Computed values

Crystal; Space group; Functional; Remark; Formation energy from the elements [eV/atom]
Al1 Au3; Pm-3m, cubic; PET-OMAD-S (machine-learned potential); -; -0.21
S2 Se2 Ti1 W1; P3m1, trigonal; PW91; doubtful: it includes the strain energy of another functional's geometry; -0.85
ordered W0.5Mo0.5N; P3m1, trigonal; GGA-PBEsol; doubtful: it includes the strain energy of another functional's geometry; -0.27
ordered Nb0.5Ta0.5Mo; Fm-3m, cubic; PET-OMat-S (machine-learned potential); -; -0.14